Ti7WN8 (space group Fm-3m)
functional: PBEsol
atomic volume: 9.4 A^3/atom

Be2TeSe (space group Pna2_1)
functional: r2SCAN
r2SCAN-calculated ε_inf: 6.31